PtAuSb2 (P-3m1, No. 164) by DFT-LDA → bulk modulus 117 GPa